DFT results

r2SCAN+rVV10 run on C17H23 in P-3, No. 147 finished: density = 1.11 g/cc, decomposition energy (negative if stable) = 27 meV/atom, E_coh per atom = 4.78 eV/atom
r2SCAN+rVV10 run on CaMo2SiO4(PO4)2 in C2/c, No. 15, (10-1) surface finished: surface energy σ = 1.04 J m-2